When BaAgTeBr in P4/nmm is calculated with r2SCAN+rVV10, the electron mass m* in the basal (ab) plane is 0.25 m0 and the electron effective mass me* along the c direction is 0.80 m0.